Calculated properties

When Ni on Ti's site in anatase TiO2 [I41/amd] (charge +2, spin 1, about C2 symmetry, nucleus: Ti with 6 O at 1.81 to 2.16 Å, 2.16 Å from the atom with the most spin, mean of 2 alike) is calculated with DD-PBE0 on HSE06 geometries (remark: not checked against measurements; a lower, rearranged state exists), the ⁴⁷Ti QCC is 30.6 MHz.